- orthorhombic Pd2 Pt1 Ti1 in Cmcm, #63: HSE06 calculated band gap E_g 0.00 eV
- Sc2AsSe in R-3m: HSE06 calculated band gap E_g 0.00 eV
- monoclinic Ag1 K1 O2 in C2/c, #15, +0.5% biaxial strain in the (001) plane: HSE06 calculated band gap E_g 2.88 eV
- orthorhombic Hg2 Mg1 Se1 Te2 in Imm2, #44, at 3 GPa: HSE06 calculated band gap E_g 0.87 eV
- orthorhombic In3 Sb1 Te2 in Immm, #71, at 1 GPa: HISS+SOC calculated band gap E_g 0.00 eV
- In7P2As3Sb2 in R3m: revTPSS calculated band gap E_g 0.00 eV
- rhombohedral F6 Hg1 Mg1 Na2 in R3, #146, -1% uniaxial strain along [1-100]: GW (G0W0@PBE) calculated band gap E_g 6.04 eV
- trigonal Br6 Ca1 Cs1 Sb1 in P312, #149: LDA calculated band gap E_g 2.83 eV
- tetragonal Ba1 Ni4 Si4 Sr3 in I4mm, #107, +2.25% biaxial strain in the (100) plane: HSEsol calculated band gap E_g 0.00 eV
- monoclinic H2 Te1 Ti1 in Cm, #8: MS-PBEl calculated band gap E_g 0.00 eV
- trigonal Bi1 Br1 Te1 in P3m1, #156: r2SCAN+D3(BJ) calculated band gap E_g 1.45 eV [observed: optical gap = 0.55 eV (E parallel to c)]
- tetragonal Ag3 As4 Li1 Sr4 in I-42m, #121: PBE0 calculated band gap E_g 1.22 eV